DFT results

Formula	Case	Functional	Result
α-Hf	-	DFT (r2SCAN)	N(E) within ~0.2 eV of E_F 0.670 states/eV per atom; Fermi-surface average of v_F 4.255 10⁵ m/s; direction-averaged Drude plasma frequency 4.285 eV; unscreened plasma energy in the basal plane 4.215 eV; free-carrier plasma energy in the c direction 4.423 eV; ⟨ρλ⟩ (orientational average) 14.05 10⁻¹⁶ Ω m²
hexagonal PdTe	-3.6% strain along [0001], no Poisson relaxation	optB88-vdW	N(E) within ~0.2 eV of E_F 0.527 states/eV per atom; Fermi-surface average of v_F 5.741 10⁵ m/s; E_strain 13.33 meV atom⁻¹; applied uniaxial stress (σ > 0 for tension) -5.472 GPa